First-principles data

Co-åkermanite (Ca2CoSi2O7), (1 1 0)-oriented surface, SiO termination above 2 O, from the bulk band edges
functional: r²SCAN+U
EA: 1.67 eV

luzonite-type In3GaAs4(1 1 0) surface (P-43m), InGaAs2 termination above As, from the bulk band edges
functional: hybrid DFT (HSE06)
EA: 4.71 eV